DFT results

bare W(110) vs. a-SiO2 (4.1 OH/nm²), initial uptake of (cyclopentadienyl)tris(dimethylamido)hafnium after the inhibitor benzenethiol (100 Pa; a layer with a one-molecule gap in each cell wherever it stays), precursor pressure at the surface 10 Pa; transition-state theory on r²SCAN+rVV10 (no better than guessing on published processes) (remark: this method missed its lab check on sticking probabilities; first steps on ideal surfaces, not a film's selectivity; one patch of a glass that a learned potential made; the slab has a lower form; this approach missed its lab check on selectivity; uptake on W(110) may be too high); decadic logarithm of the uptake rate ratio r(W(110))/r(SiO2) at 150 °C: 0.0; decadic logarithm of the uptake rate ratio r(W(110))/r(SiO2) at 250 °C: -0.4; decadic logarithm of the uptake rate ratio r(W(110))/r(SiO2) at 350 °C: -1.9